Calculated properties

A neutral Al vacancy (next to 9 Al and 3 Mo) in MoAl5 (P-1) (36-atom cell, Mo-rich) was studied in DFT-r2SCAN, where its defect formation enthalpy ΔHf equals 1.05 eV.